Calculated properties

amorphous InGaZnO4 generated with a cooling rate of 270 K/ps, mean spectrum of 32 random O atoms, defect-free, 1 eV broadening, energy scale calibrated to ZnO's measured peak by LAK with a full core hole on r2SCAN geometries (remark: not checked against measurements; a learned potential made the glass) → peak cross-section of the O K-edge absorption (the only peak) 0.90 Mb